Simulation summary

At the r2SCAN level, CrMoWV (space group #216) shows a wavelength (dip in reflectance) of 490 nm and a reflectance (dip in reflectance) of 56 %. At the r2SCAN level, Ca2LaAg3 (space group Cmmm) shows a wavelength (dip in reflectance) of 560 nm and a reflectance (dip in reflectance) of 46 %. At the r2SCAN level, ZnRuCoMn (space group #216) shows a wavelength (dip in reflectance) of 460 nm and a reflectance (dip in reflectance) of 55 %. At the r2SCAN level, Ga2Rh2Ba (space group #139) shows a wavelength (dip in reflectance) of 530 nm and a reflectance (dip in reflectance) of 47 %. At the r2SCAN+rVV10 level, AgBa2S2I2 (space group #139) shows a wavelength (dip in reflectance) of 490 nm and a reflectance (dip in reflectance) of 9 %. At the r2SCAN level, PtRh2Sc (space group #123) shows a wavelength (dip in reflectance) of 510 nm and a reflectance (dip in reflectance) of 46 %. According to r2SCAN, Sc4C2TeS (space group #187) has a wavelength (dip in reflectance) of 400 nm and a reflectance (dip in reflectance) of 30 %. According to r2SCAN, Ba3Mg7Zn2 (space group R-3m) has a wavelength (dip in reflectance) of 420 nm and a reflectance (dip in reflectance) of 60 %. According to r2SCAN, In5MgCa4 (space group #123) has a wavelength (dip in reflectance) of 510 nm and a reflectance (dip in reflectance) of 53 %. According to r2SCAN, Zr2HfCa3As6 (space group #12) has a wavelength (dip in reflectance) of 450 nm and a reflectance (dip in reflectance) of 27 %. At the r2SCAN level, AuNb2C (space group #160) shows a wavelength (dip in reflectance) of 440 nm and a reflectance (dip in reflectance) of 46 %. According to r2SCAN, Nb3TaC4 (space group #65) has a wavelength (dip in reflectance) of 440 nm and a reflectance (dip in reflectance) of 32 %. According to r2SCAN, Y2RuRh (space group P4/mmm) has a wavelength (dip in reflectance) of 420 nm and a reflectance (dip in reflectance) of 35 %. According to r2SCAN, Ni6MgGe6 (space group #191) has a wavelength (dip in reflectance) of 440 nm and a reflectance (dip in reflectance) of 40 %. According to r2SCAN, PtAlGe (space group F-43m) has a wavelength (dip in reflectance) of 440 nm and a reflectance (dip in reflectance) of 36 %. According to r2SCAN, Cd3Rh2Mg3 (space group #189) has a wavelength (dip in reflectance) of 450 nm and a reflectance (dip in reflectance) of 53 %. According to r2SCAN, Al2Ga2Yb (space group #139) has a wavelength (dip in reflectance) of 700 nm and a reflectance (dip in reflectance) of 52 %. According to r2SCAN, Cd3AuLi8 (space group #8) has a wavelength (dip in reflectance) of 420 nm and a reflectance (dip in reflectance) of 56 %. According to r2SCAN, Al2Cu5Pd (space group #55) has a wavelength (dip in reflectance) of 480 nm and a reflectance (dip in reflectance) of 43 %. According to r2SCAN, Sc8Y (space group #139) has a wavelength (dip in reflectance) of 420 nm and a reflectance (dip in reflectance) of 39 %. At the r2SCAN+rVV10 level, Au2Sr5N2 (space group #12) shows a wavelength (dip in reflectance) of 410 nm and a reflectance (dip in reflectance) of 24 %. According to r2SCAN, SnPd2Mg2 (space group #71) has a wavelength (dip in reflectance) of 410 nm and a reflectance (dip in reflectance) of 48 %. At the r2SCAN level, BaNi3As3 (space group Pm-3n) shows a wavelength (dip in reflectance) of 390 nm and a reflectance (dip in reflectance) of 21 %. According to r2SCAN, InCdY (space group #186) has a wavelength (dip in reflectance) of 510 nm and a reflectance (dip in reflectance) of 46 %.